We ran r2SCAN+rVV10 on ruthenium tribromide (RuBr$_3$) (R$\bar{3}$) and found that its calculated density is 5.39 g/cm3, its E$_{hull}$ (compound itself excluded from the hull) is 5 meV/atom and its crystal binding energy relative to isolated atoms is 3.18 eV atom⁻¹. In experiments on RuBr3 (Pmmn), the density is 5.34 g/cm³ (single crystal, X-ray density).
We ran PBE on CsCl-type CoHf and found that its calculated density is 12.39 g/cm3, its crystal binding energy relative to isolated atoms is 6.10 eV atom⁻¹ and its electronic density of states at the Fermi level N(E$_F$) is 0.62 per eV per atom.
When BiCuTeBr2 (Pnma) is calculated with HSEsol, the computed VBM–CBM gap is 1.74 eV.
We ran r2SCAN+U on CoKO$_2$ (I$\bar{4}$2d) and found that its largest atomic magnetic moment is 2.73 Bohr magnetons, its saturation magnetisation μ_0M_s is 0.00 T and its energy of the lowest non-ferromagnetic order relative to the ferromagnetic state is -228 meV per magnetic atom.
We ran r2SCAN on BBaO$_3$Tl (P$\bar{3}$m1) and found that its calculated density is 6.53 g/cm3, its E$_{hull}$ (compound itself excluded from the hull) is -9 meV/atom and its crystal binding energy relative to isolated atoms is 5.56 eV atom⁻¹.
We ran r2SCAN+rVV10 on AuBrMo$_2$S$_4$ (Cmm2) and found that its computed VBM–CBM gap is 1.55 eV.
We ran HSE06 on Cu$_2$HNa$_2$P (Pmmn) and found that its computed smallest valence-to-conduction band separation at the same k-point is 1.57 eV, its calculated density is 2.87 g/cm3 and its E$_{hull}$ (compound itself excluded from the hull) is 135 meV/atom.
When Ba2AcCuSe4 (Cmc21) is calculated with r2SCAN+rVV10, the magnetic moment is 0.00 μ_B/atom.
We ran r2SCAN+rVV10 on BaZnF4 (Cmcm) and found that its magnetic moment is 0.00 μ_B/atom.
We ran r2SCAN on Ir$_2$O$_9$Rb$_2$Sr$_2$ (P3) and found that its volume per atom is 16.2 Å³ per atom.
We ran HSE06 on rock salt manganous oxide and found that its magnetic moment is 0.00 μ_B/atom.
We ran r2SCAN+D4 on C$_5$H$_{10}$N$_2$S$_2$ (C2/c) and found that its E$_f$ is -0.04 eV atom⁻¹.
We ran DD-r2SCANH with spin-orbit coupling on AsCs$_2$F$_5$ (I4mm) and found that its computed VBM–CBM gap is 8.82 eV.
We ran r2SCAN+rVV10 on Bi$_4$O$_5$Se (C2/c) and found that its volume per atom is 17.5 Å³ per atom.
We ran r2SCAN on IrNb$_2$Zn$_3$ (P6$_3$/mmc) and found that its calculated density is 10.64 g/cm3, its crystal binding energy relative to isolated atoms is 4.37 eV atom⁻¹ and its electronic density of states at the Fermi level N(E$_F$) is 0.51 per eV per atom.
We ran PBE on AgBaGdTe$_3$ (Cmcm) and found that its magnetic moment is 0.00 μ_B/atom.
We ran r2SCAN on Be$_4$N$_5$Ti$_2$ (R$\bar{3}$m) and found that its magnetic moment is 0.00 μ_B/atom.
When CCo$_2$Ga$_2$Mn$_4$ (I4/mmm) is calculated with r2SCAN, the largest atomic magnetic moment is 2.95 Bohr magnetons, the saturation magnetisation μ_0M_s is 1.59 T, the absolute DOS spin polarization at E$_F$ is 4 % and the energy of the lowest non-ferromagnetic order relative to the ferromagnetic state is 16 meV per magnetic atom.
We ran r2SCAN on Ge$_2$Li$_4$Mn$_3$P$_6$ (C222) and found that its largest atomic magnetic moment is 3.96 Bohr magnetons, its saturation magnetisation μ_0M_s is 0.19 T and its absolute DOS spin polarization at E$_F$ is 27 %.
We ran r2SCANh on MoNaO$_4$Rb (P3) and found that its computed smallest valence-to-conduction band separation at the same k-point is 5.91 eV, its calculated density is 3.70 g/cm3 and its E$_{hull}$ (compound itself excluded from the hull) is 17 meV/atom.
We ran PBE on BiTi (P4/nmm) and found that its magnetic moment is 0.00 μ_B/atom.
When Ni9Al2O12 (C2/m) is calculated with r2SCAN+U, the calculated density is 6.08 g/cm3 and the E$_{hull}$ (compound itself excluded from the hull) is 47 meV/atom.
We ran r2SCAN on Cl$_4$Cu$_2$Mn (Cmmm) and found that its computed smallest valence-to-conduction band separation at the same k-point is 2.04 eV.
We ran r2SCAN+rVV10 on Cu$_3$PS$_3$Se (Pmn2$_1$) and found that its volume per atom is 17.7 Å³ per atom.